{"compound": "CaB2F8", "space_group": "P-3m1", "system": "+1.6% biaxial strain in the (0001) plane", "method": "LDA", "remark": "doubtful", "direction-averaged hole mass mh (harmonic mean) [mₑ]": 5.643}
{"compound": "UTi2", "space_group": "Fd-3m, No. 227", "method": "LDA", "remark": "without LO-TO splitting", "highest optical phonon frequency at Γ [cm⁻¹]": 305}
{"compound": "Sn3SeS3Te2", "space_group": "P3m1, No. 156", "method": "rev-vdW-DF2", "E_form [eV/atom]": -0.29}
{"compound": "La4Li4SiGe3", "space_group": "C2, No. 5", "method": "GGA-PBEsol", "Debye temperature (elastic) [K]": 223.9}
{"compound": "HCoOCl", "space_group": "P6_3mc, No. 186", "system": "↑↑ spin arrangement", "method": "r²SCAN", "maximum atom-resolved spin moment [μB]": 2.566}
{"compound": "ScFeCo", "space_group": "Imma", "method": "GAM", "calculated Eg [eV]": 0.00}
{"compound": "Hf2SnGeO8", "space_group": "I-4m2, No. 119", "method": "r²SCAN", "volume [Å³/atom]": 12.2}
{"compound": "TaPt4Al5", "space_group": "P4/mmm", "system": "on the lattice of TaNi4Al5", "method": "GGA-PBEsol", "electronic density of states near the Fermi level (within about 0.2 eV) [states/eV per atom]": 0.303}